Calculated properties

| Formula | Symmetry | Case | Method | Result |
|---|---|---|---|---|
| Al8P7As | Pm | Zn substituting for Al (site 7 of 8), 1 in 32 | DFT (r2SCAN) | unit-cell parameter a 6.738 Å; b 3.882 Å; length of lattice vector c 12.93 Å; average of the 4 shortest interatomic distances from the doping site 2.385 Å; relative variation of the volume per atom -0.056 % |
| Nb5Si3 | No. 193 | point defect Pt_Si, 1-in-12 replacement | DFT (r2SCAN) | unit-cell parameter a 7.573 Å; length of lattice vector c 5.245 Å; average of the 11 shortest interatomic distances from the doping site 2.796 Å; relative variation of the volume per atom 0.725 % |
| Nb6RhAu | No. 200 | point defect Hf_Nb, 1-in-24 replacement | DFT (r2SCAN) | unit-cell parameter a 5.191 Å; average of the 14 shortest interatomic distances from the doping site 3.033 Å; relative variation of the volume per atom 0.520 % |
| sulvanite-type Cu3NbTe4 | - | point defect Ge_Nb, 1-in-4 replacement | DFT (r2SCAN) | unit-cell parameter a 5.965 Å; average of the 10 shortest interatomic distances from the doping site 2.891 Å; relative variation of the volume per atom 0.126 % |